According to DFT (PBEsol), the (100) surface of Cs4RuO4 (I4/m) (8.5 Å film) (remark: not the ground state) has a surface energy per unit area of 0.34 J/m2. At the PET-MAD-S 1.6 (machine-learned potential) level, the (10$\bar{1}$1) surface plane of rhombohedral Ag$_6$Pd$_7$ (R$\bar{3}$m, #166) (t$_{film}$ = 13.3 Å) shows a surface energy per unit area of 1.19 J/m2. At the DFT (PBEsol) level, the (101) surface plane of tetragonal SnRu$_5$Ti$_4$ (P4/mmm, #123) (t$_{film}$ = 9.0 Å) shows a surface energy per unit area of 2.86 J/m2. At the PET-MAD-S 1.6 (machine-learned potential) level, the (010) surface plane of monoclinic Ga$_4$N$_3$As (Cm, #8) (t$_{film}$ = 5.0 Å) shows a surface energy per unit area of 0.89 J/m2. At the PET-MAD-S 1.6 (machine-learned potential) level, the (100) surface plane of monoclinic Bi$_3$Sb$_2$Te$_2$ (C2/m, #12) (t$_{film}$ = 14.4 Å) shows a surface energy per unit area of 0.14 J/m2. At the r2SCAN meta-GGA level, the (11$\bar{2}$0) surface plane of trigonal CoV$_2$BaO$_8$ (P$\bar{3}$, #147) (t$_{film}$ = 7.7 Å) (remark: doubtful: the cells may be in different spin or electronic states, so their differences needn't come from the stated change) shows a surface energy per unit area of 0.32 J/m2. At the DFT (PBEsol) level, the (100) surface of LaRh2SbAs (P4/nmm) (6.6 Å film) shows a surface energy per unit area of 1.27 J/m2. According to r²SCAN+rVV10, the (110) surface plane of tetragonal AlMn$_3$V$_2$ (P4/mmm, #123) (t$_{film}$ = 8.1 Å) (remark: doubtful: it includes the strain energy of another functional's geometry) has a surface energy per unit area of 2.26 J/m2. According to r²SCAN+SOC, the (100) surface plane of tetragonal Pd$_8$Mg (I4/mmm, #139) (t$_{film}$ = 8.3 Å) (remark: doubtful: it includes the strain energy of another functional's geometry) has a surface energy per unit area of 1.83 J/m2. According to r²SCAN+SOC, the (110) surface of Pd2B (Pnnm) (13.8 Å film) (remark: doubtful: it includes the strain energy of another functional's geometry) has a surface energy per unit area of 1.45 J/m2. According to HSE06 hybrid DFT, the (100) surface plane of tetragonal InAgAu (P4/nmm, #129) (t$_{film}$ = 8.9 Å) (remark: doubtful: it includes the strain energy of another functional's geometry) has a surface energy per unit area of 0.73 J/m2. At the r²SCAN+SOC level, the (110) surface of Sc2PdCu2 (I4/mmm) (11.6 Å film) (remark: doubtful: it includes the strain energy of another functional's geometry) shows a surface energy per unit area of 1.37 J/m2.